Simulation summary

the gas-phase reaction Bi(NEtMe)3 + H2O → Bi(NEtMe)2(OH) + HNEtMe by transition-state theory on CCSD(T)//PBE0-D3(BJ) (remark: not checked against measurements; the barrier from the reactants' complex may be much higher) => log10(k′/s⁻¹), with k′ the pseudo-first-order rate constant at 100 Pa co-reactant and 200 °C 1.3, log10(k′/s⁻¹), with k′ the pseudo-first-order rate constant at 100 Pa co-reactant and 300 °C 1.5, log10(k′/s⁻¹), with k′ the pseudo-first-order rate constant at 100 Pa co-reactant and 400 °C 1.6
the gas-phase reaction MoO2Br2 + H2 → MoO2HBr + HBr by transition-state theory on PBE0-D3(BJ) (remark: not checked against measurements) => log10(k′/s⁻¹), with k′ the pseudo-first-order rate constant at 100 Pa co-reactant and 200 °C -11.2, log10(k′/s⁻¹), with k′ the pseudo-first-order rate constant at 100 Pa co-reactant and 300 °C -8.5, log10(k′/s⁻¹), with k′ the pseudo-first-order rate constant at 100 Pa co-reactant and 400 °C -6.6
gas-phase reaction InMe3 + NH3 → InMe2(NH2) + CH4 by transition-state theory on ωB97M-V//PBE0-D3(BJ) (remark: not checked against measurements; the barrier from the reactants' complex may be much higher) => log10(k′/s⁻¹), with k′ the pseudo-first-order rate constant at 100 Pa co-reactant and 200 °C -5.5, log10(k′/s⁻¹), with k′ the pseudo-first-order rate constant at 100 Pa co-reactant and 300 °C -4.1, log10(k′/s⁻¹), with k′ the pseudo-first-order rate constant at 100 Pa co-reactant and 400 °C -3.0
gas-phase reaction MoCpMe(CO)3 + SiH4 → MoCpH(CO)3 + SiH3Me by transition-state theory on CCSD(T)//PBE0-D3(BJ) (remark: not checked against measurements; oxidative addition wasn't searched) => log10(k′/s⁻¹), with k′ the pseudo-first-order rate constant at 100 Pa co-reactant and 200 °C -20.2, log10(k′/s⁻¹), with k′ the pseudo-first-order rate constant at 100 Pa co-reactant and 300 °C -16.3, log10(k′/s⁻¹), with k′ the pseudo-first-order rate constant at 100 Pa co-reactant and 400 °C -13.5
gas-phase reaction Sb(OEt)3 + H2O → Sb(OH)(OEt)2 + EtOH by transition-state theory on CCSD(T)//PBE0-D3(BJ) (remark: not checked against measurements; the barrier from the reactants' complex may be much higher) => log10(k′/s⁻¹), with k′ the pseudo-first-order rate constant at 100 Pa co-reactant and 200 °C -3.6, log10(k′/s⁻¹), with k′ the pseudo-first-order rate constant at 100 Pa co-reactant and 300 °C -2.7, log10(k′/s⁻¹), with k′ the pseudo-first-order rate constant at 100 Pa co-reactant and 400 °C -2.0
gas-phase reaction Ge(dmamp)2 + NH3 → Ge(NH2)(dmamp) + Hdmamp, dmamp: 1-dimethylamino-2-methyl-2-propoxo by transition-state theory on PBE0-D3(BJ) (remark: not checked against measurements; the barrier from the reactants' complex may be much higher) => log10(k′/s⁻¹), with k′ the pseudo-first-order rate constant at 100 Pa co-reactant and 200 °C -6.3, log10(k′/s⁻¹), with k′ the pseudo-first-order rate constant at 100 Pa co-reactant and 300 °C -4.8, log10(k′/s⁻¹), with k′ the pseudo-first-order rate constant at 100 Pa co-reactant and 400 °C -3.7
the gas-phase reaction Co(MeCp)2 + NH3 → Co(MeCp)(NH2) + MeCpH by transition-state theory on PBE0-D3(BJ) (remark: not checked against measurements; a ground state's spin is unsure; the products need a change of spin; the barrier from the reactants' complex may be much higher) => log10(k′/s⁻¹), with k′ the pseudo-first-order rate constant at 100 Pa co-reactant and 200 °C -11.3, log10(k′/s⁻¹), with k′ the pseudo-first-order rate constant at 100 Pa co-reactant and 300 °C -8.9, log10(k′/s⁻¹), with k′ the pseudo-first-order rate constant at 100 Pa co-reactant and 400 °C -7.3
gas-phase reaction Zr(OEt)4 + NH3 → Zr(NH2)(OEt)3 + EtOH by transition-state theory on r²SCAN-D4//PBE0-D3(BJ) (remark: not checked against measurements; the saddle lies below the separated products; the barrier from the reactants' complex may be much higher) => log10(k′/s⁻¹), with k′ the pseudo-first-order rate constant at 100 Pa co-reactant and 200 °C -1.3, log10(k′/s⁻¹), with k′ the pseudo-first-order rate constant at 100 Pa co-reactant and 300 °C -0.6, log10(k′/s⁻¹), with k′ the pseudo-first-order rate constant at 100 Pa co-reactant and 400 °C -0.2
the gas-phase reaction GeH4 + H2S → GeH3(SH) + H2 by transition-state theory on ωB97M(2)//PBE0-D3(BJ) (remark: not checked against measurements; the barrier from the reactants' complex may be much higher) => log10(k′/s⁻¹), with k′ the pseudo-first-order rate constant at 100 Pa co-reactant and 200 °C -22.1, log10(k′/s⁻¹), with k′ the pseudo-first-order rate constant at 100 Pa co-reactant and 300 °C -17.5, log10(k′/s⁻¹), with k′ the pseudo-first-order rate constant at 100 Pa co-reactant and 400 °C -14.2
the gas-phase reaction TaCl5 + H2S → TaCl4(SH) + HCl by transition-state theory on PBE0-D3(BJ) (remark: not checked against measurements; the saddle lies below the separated products; the barrier from the reactants' complex may be much higher) => log10(k′/s⁻¹), with k′ the pseudo-first-order rate constant at 100 Pa co-reactant and 200 °C 0.8, log10(k′/s⁻¹), with k′ the pseudo-first-order rate constant at 100 Pa co-reactant and 300 °C 1.1, log10(k′/s⁻¹), with k′ the pseudo-first-order rate constant at 100 Pa co-reactant and 400 °C 1.4
gas-phase reaction Se(OEt)2 + NH3 → Se(NH2)(OEt) + EtOH by transition-state theory on ωB97M-V//PBE0-D3(BJ) (remark: not checked against measurements; the barrier from the reactants' complex may be much higher) => log10(k′/s⁻¹), with k′ the pseudo-first-order rate constant at 100 Pa co-reactant and 200 °C -13.4, log10(k′/s⁻¹), with k′ the pseudo-first-order rate constant at 100 Pa co-reactant and 300 °C -10.6, log10(k′/s⁻¹), with k′ the pseudo-first-order rate constant at 100 Pa co-reactant and 400 °C -8.7
gas-phase reaction GeMe4 + H2S → GeMe3(SH) + CH4 by transition-state theory on ωB97M-V//PBE0-D3(BJ) (remark: not checked against measurements; the barrier from the reactants' complex may be much higher) => log10(k′/s⁻¹), with k′ the pseudo-first-order rate constant at 100 Pa co-reactant and 200 °C -19.5, log10(k′/s⁻¹), with k′ the pseudo-first-order rate constant at 100 Pa co-reactant and 300 °C -15.5, log10(k′/s⁻¹), with k′ the pseudo-first-order rate constant at 100 Pa co-reactant and 400 °C -12.6
the gas-phase reaction Ti(OEt)4 + H2S → Ti(OEt)3(SH) + EtOH by transition-state theory on ωB97M-V//PBE0-D3(BJ) (remark: not checked against measurements; the saddle lies below the separated products; the barrier from the reactants' complex may be much higher) => log10(k′/s⁻¹), with k′ the pseudo-first-order rate constant at 100 Pa co-reactant and 200 °C -2.0, log10(k′/s⁻¹), with k′ the pseudo-first-order rate constant at 100 Pa co-reactant and 300 °C -1.4, log10(k′/s⁻¹), with k′ the pseudo-first-order rate constant at 100 Pa co-reactant and 400 °C -0.9
gas-phase reaction Ti(OEt)4 + H2 → TiH(OEt)3 + EtOH by transition-state theory on ωB97M-V//PBE0-D3(BJ) (remark: not checked against measurements) => log10(k′/s⁻¹), with k′ the pseudo-first-order rate constant at 100 Pa co-reactant and 200 °C -12.3, log10(k′/s⁻¹), with k′ the pseudo-first-order rate constant at 100 Pa co-reactant and 300 °C -9.5, log10(k′/s⁻¹), with k′ the pseudo-first-order rate constant at 100 Pa co-reactant and 400 °C -7.6
gas-phase reaction RuF3 + SiH4 → RuHF2 + SiH3F by transition-state theory on ωB97M(2)//PBE0-D3(BJ) (remark: not checked against measurements; the reactants first form a complex; oxidative addition wasn't searched) => log10(k′/s⁻¹), with k′ the pseudo-first-order rate constant at 100 Pa co-reactant and 200 °C 6.3, log10(k′/s⁻¹), with k′ the pseudo-first-order rate constant at 100 Pa co-reactant and 300 °C 5.7, log10(k′/s⁻¹), with k′ the pseudo-first-order rate constant at 100 Pa co-reactant and 400 °C 5.3
gas-phase reaction P(NMe2)3 + NH3 → P(NH2)(NMe2)2 + HNMe2 by transition-state theory on ωB97M(2)//PBE0-D3(BJ) (remark: not checked against measurements; the barrier from the reactants' complex may be much higher) => log10(k′/s⁻¹), with k′ the pseudo-first-order rate constant at 100 Pa co-reactant and 200 °C -19.3, log10(k′/s⁻¹), with k′ the pseudo-first-order rate constant at 100 Pa co-reactant and 300 °C -15.6, log10(k′/s⁻¹), with k′ the pseudo-first-order rate constant at 100 Pa co-reactant and 400 °C -12.9